| Formula | Space group | Case | Method | Remark | Calculated band gap E_g [eV] |
|---|---|---|---|---|---|
| trigonal Ni2 Pd1 Sn2 | P3m1, #156 | (0001) biaxial strain, ε_∥ = +1.5%, ε_⊥ = 0 | PBEsol | - | 0.0 |
| trigonal Se10 Sn1 Ti4 | P-3m1, #164 | - | HSE06+D3(BJ) | doubtful | 0.3 |
| triclinic Ag1 Cu3 Nb4 O12 | P1, #1 | under an applied pressure of 2.5 GPa | DD-RSH-CAM | - | 2.4 |
| CaLiP | P63/mmc | on the lattice of SrLiP | PBEsol+SOC | - | 1.3 |
| triclinic C14H4S12 | P-1, #2 | under an applied pressure of 4 GPa | optB88-vdW | - | 0.7 |
| tetragonal Co2 Hf2 In1 Ir2 Sn1 | P-4m2, #115 | - | WC | - | 0.0 |
| ZnWO4 | C2 | - | HSE06 | - | 2.6 |
| rhombohedral Au1 P1 Se1 Te1 | R3m, #160 | - | HSEsol | - | 0.3 |
| MgIn2SnO6 | P-3m1 | on the lattice of MgGa2SnO6 | SCAN0 | - | 3.3 |
| monoclinic Al5 In1 N6 | P2/m, #10 | - | HSEsol | - | 4.8 |
| TiMnCo4Pb2 | P4/nmm | - | v2-sregTM | - | 0.0 |
| hexagonal La2O2S | P-3m1 | - | optB86b-vdW | - | 3.0 |